Calculated properties

Q: What does DFT-r2SCAN give for SbSc3Se2 (010) (C2/c, no. 15) (11.7 Å film)?
A: The workfunction is 3.71 eV.

Task: estimate the HISS result for the (10-10) surface of In2PSb (P-3m1) (3.4 Å film) (remark: doubtful).
Answer: workfunction 4.73 eV

Q: What does r2SCAN+rVV10 give for the (110) surface of TiMo2Al (F-43m) (6.6 Å film)?
A: The workfunction is 4.55 eV.

Q: What does WC give for a (110) slab of MgY2 intermetallic (P4/mmm, no. 123) (5.2 Å film)?
A: The workfunction is 2.48 eV.

Task: estimate the DFT-r2SCAN result for a (100) slab of ZrPd2Cu intermetallic (I4/mmm, no. 139) (3.9 Å film).
Answer: workfunction 4.20 eV

Task: estimate the DFT-r2SCAN result for the (100) surface of LaCuGa3 (I4mm) (6.4 Å film).
Answer: workfunction 3.85 eV

Task: estimate the DFT-PBEsol result for a (100) film of Ti2ZnAl3 (about 8 Å thick (on the ordered crystal's own axes), with Ga for the outermost Al).
Answer: workfunction 4.20 eV

Q: What does DFT-HSE06 give for a (11-20) slab of barium yttrium platinum phosphide BaYPt2P2 (P-3m1, no. 164) (6.2 Å film)?
A: The workfunction is 3.78 eV.

Q: What does rev-vdW-DF2 give for a two-dimensional structure of tungsten rhenium telluride WReTe4 (P-1, no. 2) (1 layer)?
A: The workfunction is 4.57 eV.

Q: What does r2SCAN+D3(BJ) give for a (10-10) slab of Ag5Cu4 intermetallic (P31m, no. 157) (8.3 Å film)?
A: The workfunction is 4.18 eV.

Task: estimate the LDA+U result for a slab cut parallel to the (100) plane of lanthanum rhodium palladium phosphide LaRhPdP2 (about 8 Å thick (on the ordered crystal's own axes), with Y for the outermost La).
Answer: workfunction 4.64 eV

Task: estimate the SG4 result for a (110) slab of Au5Ag4Zn4 intermetallic (I4/m, no. 87) (21.3 Å film).
Answer: workfunction 4.02 eV

Task: estimate the HSEsol result for a (110) slab of MnCo3Ga4 intermetallic (P4/mmm, no. 123) (7.9 Å film) (remark: doubtful).
Answer: workfunction 4.37 eV

Task: estimate the DFT-HSE06 result for the (110) surface of YZr2Ga (Cmcm) (8.3 Å film).
Answer: workfunction 3.07 eV

Q: What does DFT-HSE06 give for a (100) slab of TaRuRhGa intermetallic (I-4m2, no. 119) (8.2 Å film)?
A: The workfunction is 4.57 eV.

Q: What does HSEsol give for the (100) surface of Y4N3 (I4/mmm) (7.3 Å film)?
A: The workfunction is 2.03 eV.

Task: estimate the r2SCAN+rVV10 result for a (11-20) slab of Ni2Ag2In5Bi intermetallic (P3m1, no. 156) (6.8 Å film).
Answer: workfunction 4.27 eV

Task: estimate the DFT-HSE06 result for a (11-20) slab of platinum silver boride Pt2AgB (R3m, no. 160) (7.6 Å film).
Answer: workfunction 4.99 eV

Q: What does r2SCAN+rVV10 give for a (110) slab of TiAuAl intermetallic (I4mm, no. 107) (6.2 Å film)?
A: The workfunction is 4.43 eV.

Task: estimate the DFT-r2SCAN result for the (001) surface of Ag4Cu (C2/c) (4.6 Å film).
Answer: workfunction 4.57 eV

Q: What does DFT-r2SCAN give for a (100) film of SrAu4ZnIn (about 7 Å thick, with Cu for the outermost Au)?
A: The workfunction is 4.00 eV.

Q: What does vdW-DF3-opt2 give for a (110) slab of scandium zirconium carbide Sc2Zr3C4 (C2/m, no. 12) (12.5 Å film)?
A: The workfunction is 3.72 eV.

Q: What does MVS give for BiCY3 (10-10) (P63/mmc, no. 194) (5.8 Å film)?
A: The workfunction is 3.54 eV.

Q: What does DFT-r2SCAN give for a (100) film of Hf4Fe (about 12 Å thick, with Sc for the outermost Hf)?
A: The workfunction is 3.39 eV.

Q: What does DFT-PBEsol give for a (100) slab of strontium iridium silicide SrIr2Si2 (I4/mmm, no. 139) (12.3 Å film)?
A: The workfunction is 4.05 eV.

Q: What does r2SCAN+rVV10 give for a (11-20) slab of vanadium molybdenum chromium nitride VMo2CrN4 (P-6m2, no. 187) (6.9 Å film)?
A: The workfunction is 4.21 eV.

Task: estimate the DFT-r2SCAN result for a (110) film of CoFe (about 8 Å thick, with Pt for the outermost Fe).
Answer: workfunction 5.25 eV

Task: estimate the DFT-PBEsol result for a (11-20) slab of Sc4Cu2ZnAl intermetallic (R-3m, no. 166) (9.3 Å film).
Answer: workfunction 3.67 eV

Task: estimate the DFT-HSE06 result for fcc Ir (311) (Fm-3m, no. 225) (13.9 Å film).
Answer: workfunction 5.31 eV
In experiments on Ir (fcc, Fm-3m), the work function is 5.27 eV (298 K).

Q: What does OFR2 give for a sheet of Ni2PTe2 (P63/mmc) (3 layers)?
A: The workfunction is 4.38 eV.

Task: estimate the DFT-PBEsol result for the (11-20) surface of Hf2NiCu3Ga2 (P3m1) (4.1 Å film).
Answer: workfunction 4.41 eV

Task: estimate the DFT-r2SCAN result for a (001) slab of ScAu3 intermetallic (Pmmn, no. 59) (5.0 Å film).
Answer: workfunction 4.50 eV